| crystal | space group | method | remark | heat of formation [eV/atom] |
|---|---|---|---|---|
| Na2LiInCl6 | R3, rhombohedral | vdW-DF-cx | doubtful: it includes the strain energy of another functional's geometry | -1.68 |
| LiYPdSn | F-43m, cubic | BEEF-vdW | - | -0.77 |
| Ag2PbSiS2Se2 | Fmm2, orthorhombic | HSE06 | - | -0.47 |
| NaKTe | F-43m | r2SCAN | - | -1.13 |
| RbInGeBr6 | P312, trigonal | LDA | doubtful: it includes the strain energy of another functional's geometry | -1.21 |
| MgCdZn3O5 | R3m, rhombohedral | PBEsol | - | -1.58 |
| SrGaB2O6 | R-3, rhombohedral | MACE-MPA-0 (machine-learned potential) | - | -2.44 |
| Ti3Cu2 | I4/mmm, tetragonal | PET-OMAD-S (machine-learned potential) | - | -0.10 |
| La2YRu3Si6 | C2/m, monoclinic | PET-OMat-S (machine-learned potential) | - | -0.73 |
| Rb2VMnF6 | Fm-3m, cubic | LDA | doubtful: it includes the strain energy of another functional's geometry | -2.76 |
| Ba2Sr2O3 | Cmm2 | PBEsol | - | -2.18 |
| MgHg2ZnTe2S2 | Fmm2, orthorhombic | HSE06 | - | -0.60 |
| Al2Sc3N5 | C2/m, monoclinic | PET-MAD-S 1.6 (machine-learned potential) | - | -1.84 |
| Ga3Al4P7 | R3m, rhombohedral | OFR2 | doubtful: it includes the strain energy of another functional's geometry | -0.58 |
| Pb2Sn2Se2TeS | Pmm2, orthorhombic | PBEsol | - | -0.43 |
| Si3GeSn2 | P3m1, trigonal | LDA | - | 0.12 |
| RbBeP | P-6m2, hexagonal | HSE06 | - | -0.43 |
| MgCdZn2Te4 | P3m1, trigonal | r2SCAN | - | -0.66 |
| CaHgZn2Te4 | I-4, tetragonal | PET-OMat-S (machine-learned potential) | - | -0.60 |
| Cs2HgTe | Fm-3m, cubic | rMS-RPBEl | - | -0.79 |
| Sr2LuBiO6 | C2/m, monoclinic | AM05 | - | -2.54 |
| Ti3AgGa2 | P4/mmm, tetragonal | rev-vdW-DF2 | doubtful: it includes the strain energy of another functional's geometry | -0.32 |
| MgCdZn3Te5 | R3m | BEEF-vdW | - | -0.54 |
| Cu2CdCl4 | P-42m, tetragonal | PET-OMAD-S (machine-learned potential) | - | -0.68 |
| TiNbCr4 | F-43m, cubic | HSE06 | - | 0.63 |
| NbVMoO8 | Cm, monoclinic | HSE06 | - | -2.28 |
| BaZnS2 | R-3m, rhombohedral | PBEsol | - | -1.24 |
| MgAgInSe3 | Cm, monoclinic | MACE-MPA-0 (machine-learned potential) | - | -0.69 |
| MgAg2GeS4 | I-4 | r²SCAN+D3(BJ)-ATM | - | -0.71 |
| MgHfAu2 | Fm-3m | SCAN+rVV10 | - | -0.79 |
| Sc2MoB6 | P6/mmm, hexagonal | PBEsol | - | -0.85 |
| RbLiZnSe2 | I-4m2, tetragonal | SevenNet-0 (machine-learned potential) | - | -1.08 |